[GGA-PBEsol] La2ScZrP4 (No. 10), with the lattice vectors of Y2ScZrP4: mean density of states in a window of roughly ±0.2 eV centred on EF = 0.240 states/eV per atom
[LDA] TaTiSi (No. 69), with the lattice vectors of HfTiSi: mean density of states in a window of roughly ±0.2 eV centred on EF = 0.742 states/eV per atom
[LDA] Zn5Cu3 (No. 123): mean density of states in a window of roughly ±0.2 eV centred on EF = 0.225 states/eV per atom
[HSE] ZrMoSe2Te2 (P2/m): mean density of states in a window of roughly ±0.2 eV centred on EF = 0.295 states/eV per atom, spin polarization P close to the Fermi level = 37.06 %, largest on-site spin moment = 1.512 Bohr magnetons
[HSE] ScGa2 (No. 63): mean density of states in a window of roughly ±0.2 eV centred on EF = 0.408 states/eV per atom
[GGA-PBEsol] Rh2B3 (No. 194): mean density of states in a window of roughly ±0.2 eV centred on EF = 0.454 states/eV per atom, G_VRH = 87.92 GPa, E_VRH = 238.4 GPa, elastic tensor component C11 = 313.5 GPa, elastic tensor component C12 = 209.0 GPa, elastic tensor component C13 = 248.8 GPa
[HSE] Ca2Rh3As (R-3m), +1% biaxial strain in the (0001) plane, other dimensions held: mean density of states in a window of roughly ±0.2 eV centred on EF = 0.390 states/eV per atom, energy relative to the unstrained structure = 3.056 meV atom⁻¹, ⟨σ∥⟩ (tension positive) = 2.625 GPa
[r2SCAN+SOC] Ba2IrCu (No. 160), ε_biax = +1.5% in the (0001) plane: mean density of states in a window of roughly ±0.2 eV centred on EF = 0.526 states/eV per atom, average vF = 2.408 10⁵ m/s, energy relative to the unstrained structure = 4.466 meV atom⁻¹, ⟨σ∥⟩ (tension positive) = 1.326 GPa
[rVV10] Hf3SSe4Te (No. 156), ε_[11-20] = +1%, uniaxial: mean density of states in a window of roughly ±0.2 eV centred on EF = 0.203 states/eV per atom, energy relative to the unstrained structure = 0.729 meV atom⁻¹, uniaxial stress (tension positive) = 0.959 GPa
[rVV10] ZrTiSe2Te2 (No. 156), ε_[11-20] = -1%, uniaxial: mean density of states in a window of roughly ±0.2 eV centred on EF = 0.364 states/eV per atom, energy relative to the unstrained structure = 0.545 meV atom⁻¹, uniaxial stress (tension positive) = -0.691 GPa
[rSCAN] Ni2AuGa (Fm-3m): mean density of states in a window of roughly ±0.2 eV centred on EF = 0.559 states/eV per atom, average vF = 5.635 10⁵ m/s
[GGA-PBEsol] B11 TiAu (P4/nmm): mean density of states in a window of roughly ±0.2 eV centred on EF = 0.525 states/eV per atom, average vF = 4.228 10⁵ m/s, G_VRH = 70.05 GPa, E_VRH = 183.7 GPa, Poisson's ratio νH in the Hill approximation = 0.311, longitudinal sound velocity vl (polycrystalline) = 4.541 km/s